First-principles data

optB86b-vdW on r2SCAN geometries gives vacancy-assisted Ca migration in ScAl (space group #221) (on Sc's site, paired with a vacancy of Sc, rich limits set by the pure elements or spontaneous vacancies, ignoring other compounds) (remark: the same calculation in r2SCAN missed its lab check; the whole cell distorts, so it may depend on the cell's size; an upper bound; diffusion in real samples may be far faster) a Q with thermal equilibrium vacancies (Sc-rich limit) of 2.73 eV and a Q with thermal equilibrium vacancies (Al-rich limit) of 1.78 eV.
RPBE on r2SCAN geometries predicts that Hf migration by the vacancy mechanism in RuTi (space group Pm-3m) (on Ti's site, paired with a vacancy of Ti, rich limits set by the pure elements or spontaneous vacancies, ignoring other compounds) (remark: the same calculation in r2SCAN missed its lab check; diffusion in real samples may be far faster) has a Q with thermal equilibrium vacancies (Ru-rich limit) of 4.38 eV and a Q with thermal equilibrium vacancies (Ti-rich limit) of 5.86 eV.
RPBE on r2SCAN geometries gives vacancy-assisted Ir migration in rhenium (space group #194) (on Re's site, paired with a vacancy of Re) (remark: the same calculation in r2SCAN missed its lab check on differences between solutes) an activation energy for diffusion including vacancy formation, thermal equilibrium vacancies of 5.35 eV and a diffusion activation energy at constant vacancy concentration of 2.22 eV.
RPBE on r2SCAN geometries gives vacancy-assisted Os migration in molybdenum (space group #229) (on Mo's site, paired with a vacancy of Mo) (remark: the same calculation in r2SCAN missed its lab check on differences between solutes) an activation energy for diffusion including vacancy formation, thermal equilibrium vacancies of 3.61 eV and a diffusion activation energy at constant vacancy concentration of 0.82 eV.
PBEsol on r2SCAN geometries gives vacancy-assisted Na migration in titanium carbide (space group #225) (on Ti's site, paired with a vacancy of Ti, rich limits set by the pure elements or spontaneous vacancies, ignoring other compounds) (remark: the same calculation in r2SCAN missed its lab check; a lower path may be missing; diffusion in real samples may be far faster) a Q with thermal equilibrium vacancies (Ti-rich limit) of 7.09 eV and a Q with thermal equilibrium vacancies (C-rich limit) of 6.42 eV.
PBEsol on r2SCAN geometries predicts that vacancy-assisted Bi migration in rhodium aluminide (space group #221) (on Al's site, paired with a vacancy of Al, rich limits set by the pure elements or spontaneous vacancies, ignoring other compounds) (remark: the same calculation in r2SCAN missed its lab check; an upper bound; diffusion in real samples may be far faster) has a Q with thermal equilibrium vacancies (Rh-rich limit) of 1.46 eV and a Q with thermal equilibrium vacancies (Al-rich limit) of 3.39 eV.
RPBE on r2SCAN geometries predicts that vacancy-assisted Ag migration in titanium monosilicide (space group #62) (on Ti's site, paired with a vacancy of Ti, axes b < c < a, rich limits set by the pure elements or spontaneous vacancies, ignoring other compounds) (remark: the same calculation in r2SCAN missed its lab check; diffusion in real samples may be far faster) has a Q with thermal equilibrium vacancies (Ti-rich limit) of 5.78 eV and a Q with thermal equilibrium vacancies (Si-rich limit) of 4.31 eV.
optB86b-vdW on r2SCAN geometries predicts that Mn migration by the vacancy mechanism in TaN (space group P-62m) (on Ta's site, paired with a vacancy of Ta, rich limits set by the pure elements or spontaneous vacancies, ignoring other compounds) (remark: the same calculation in r2SCAN missed its lab check; may not be converged with the cell's size; diffusion in real samples may be far faster) has a Q with thermal equilibrium vacancies (Ta-rich limit) of 7.28 eV and a Q with thermal equilibrium vacancies (N-rich limit) of 4.60 eV.
PBEsol on r2SCAN geometries predicts that vacancy-assisted Ru migration in aluminum (space group #225) (on Al's site, paired with a vacancy of Al) (remark: the same calculation in r2SCAN missed its lab check on differences between solutes) has an activation energy for diffusion including vacancy formation, thermal equilibrium vacancies of 2.68 eV and a diffusion activation energy at constant vacancy concentration of 1.99 eV.
DFT-r2SCAN gives vacancy-assisted Mo migration in trinickel silicide (space group #221) (on Ni's site, paired with a vacancy of Ni, rich limits set by the pure elements or spontaneous vacancies, ignoring other compounds) (remark: this method missed its lab check; an upper bound; diffusion in real samples may be far faster) a Q with thermal equilibrium vacancies (Ni-rich limit) of 2.38 eV and a Q with thermal equilibrium vacancies (Si-rich limit) of 1.80 eV.
DFT-r2SCAN predicts that Y migration by the vacancy mechanism in ZrN (space group Fm-3m) (on Zr's site, paired with a vacancy of Zr, rich limits set by the pure elements or spontaneous vacancies, ignoring other compounds) (remark: this method missed its lab check; diffusion in real samples may be far faster) has a Q with thermal equilibrium vacancies (Zr-rich limit) of 6.57 eV and a Q with thermal equilibrium vacancies (N-rich limit) of 4.35 eV.
optB86b-vdW on r2SCAN geometries predicts that vacancy-assisted Ag migration in palladium silicide (space group #189) (on Pd's site, paired with a vacancy of Pd, rich limits set by the pure elements or spontaneous vacancies, ignoring other compounds) (remark: the same calculation in r2SCAN missed its lab check; diffusion in real samples may be far faster) has a Q with thermal equilibrium vacancies (Pd-rich limit) of 2.92 eV and a Q with thermal equilibrium vacancies (Si-rich limit) of 1.91 eV.
optB86b-vdW on r2SCAN geometries gives vacancy-assisted In migration in Ni2Al3 (space group #164) (starting from In on Ni's site and a vacancy of Ni, whose lowest pair has In moved to Al's site, rich limits set by the pure elements or spontaneous vacancies, ignoring other compounds) (remark: the same calculation in r2SCAN missed its lab check; an upper bound; diffusion in real samples may be far faster) a Q with thermal equilibrium vacancies (Ni-rich limit) of 3.50 eV and a Q with thermal equilibrium vacancies (Al-rich limit) of 1.96 eV.
RPBE on r2SCAN geometries predicts that vacancy-assisted Cd migration in vanadium nitride (space group #187) (on N's site, paired with a vacancy of N, rich limits set by the pure elements or spontaneous vacancies, ignoring other compounds) (remark: the same calculation in r2SCAN missed its lab check; a structure wasn't relaxed in its final electronic state; an upper bound; diffusion in real samples may be far faster) has a Q with thermal equilibrium vacancies (V-rich limit) of 3.13 eV and a Q with thermal equilibrium vacancies (N-rich limit) of 5.07 eV.
optB86b-vdW on r2SCAN geometries gives vacancy-assisted Re migration in copper dialuminide (space group #140) (on Al's site, paired with a vacancy of Al, rich limits set by the pure elements or spontaneous vacancies, ignoring other compounds) (remark: the same calculation in r2SCAN missed its lab check; diffusion in real samples may be far faster) a Q with thermal equilibrium vacancies (Cu-rich limit) of 2.13 eV and a Q with thermal equilibrium vacancies (Al-rich limit) of 2.37 eV.
optB86b-vdW on r2SCAN geometries predicts that vacancy-assisted Y migration in molybdenum mononitride (space group #62) (on Mo's site, paired with a vacancy of Mo, axes b < c < a, rich limits set by the pure elements or spontaneous vacancies, ignoring other compounds) (remark: the same calculation in r2SCAN missed its lab check; the perfect host can distort, which makes this less sure; a structure wasn't relaxed in its final electronic state; diffusion in real samples may be far faster) has a Q with thermal equilibrium vacancies (Mo-rich limit) of 3.72 eV and a Q with thermal equilibrium vacancies (N-rich limit) of 2.65 eV.